First-principles data

Y2SiSe (space group I41/amd) | DFT (r2SCAN) | colour CIELAB (L*): 65 | colour CIELAB (a*): 0.00 | colour CIELAB (b*): -2 | colour CIELAB (C*): 2